First-principles data

According to r²SCAN+rVV10, a surface Zr atom (bonded to 6 O, and to Cl of the adsorbate; 1.2 Å below the adsorbate-free surface's top heavy atom) beside intact adsorbed TaCl5 on hydroxylated m-ZrO$_{2}$($\bar{1}$11) slab with 4.5 bridge-bonded OH per nm² of surface (coverage 0.75 per nm²) (remark: a bond of the surface opens) has a shortest Zr-O bond distance of 2.01 angstrom, a length of the longest zirconium–oxygen bond of 2.42 angstrom and a substrate–adsorbate bond distance d(Zr–Cl) of 2.80 angstrom.